Calculated properties

- galena (PbS) (Fm-3m), bismuth-on-lead substitution, on 1 of 16 sublattice sites: GGA-PBEsol reflectance at 589 nm 50.45 %, refractive index at 589 nm 5.110, extinction coefficient at 589 nm 1.979, refractive index at 193 nm 0.973, extinction coefficient at 193 nm 1.522